β-Si₃N₄ (space group No. 176), niobium-on-silicon substitution (NbSi), charge -1, spin 1, about Cs symmetry, nucleus: Nb with 5 N at 1.96 to 2.60 Å, part of the defect and with the most spin
functional: PBEsol on HSE06 geometries
remark: not checked against measurements
CQ(⁹³Nb): 41.5 MHz

zinc-blende GaP, niobium-on-gallium substitution (NbGa), charge +1, spin 1/2, about D2d symmetry, nucleus: Nb with 4 P at 2.42 Å, part of the defect and with the most spin
functional: HSE06
remark: not checked against measurements
CQ(⁹³Nb): -48.6 MHz
quadrupole asymmetry parameter: 0.00

monoclinic ZrO₂ (space group No. 14), gallium–niobium complex (GaZr–NbZr), charge -1, spin 1/2, about C1 symmetry, nucleus: Nb with 7 O at 1.99 to 2.28 Å, part of the defect and with the most spin
functional: DD-PBE0 on HSE06 geometries
remark: not checked against measurements
CQ(⁹³Nb): 125 MHz